r²SCAN gives GaRuCa (space group P4/nmm, no. 129) a (ρλ)_max (worst transport axis) of 29.9 ×10⁻¹⁶ Ω m².